Simulation summary

Task: estimate the r²SCAN+rVV10 result for the Im-3m Mo (110)/P2/c ScTaO₄ (110) interface, fit 3 (remark: this method failed a lab check: work of separation).
Answer: work of separation 1.43 J/m^2